Simulation summary

r2SCAN+U+rVV10 gives As2CuF12 in P-1 a shortest As–F bond length of 1.68 Å and a shortest Cu–F bond length of 1.90 Å.

r2SCAN+U gives NpO4Ta in P2/c a shortest Ta–O bond length of 1.88 Å and a shortest Np–O bond length of 2.39 Å.

r2SCAN meta-GGA gives CrRu4V3 in Pmmm a shortest V–Ru bond length of 2.53 Å and a shortest Cr–Ru bond length of 2.60 Å.

r2SCAN+rVV10 predicts that C11H13N5 in P-1 has a shortest C–H bond length of 1.08 Å, a shortest C–N bond length of 1.17 Å and a shortest C–C bond length of 1.21 Å.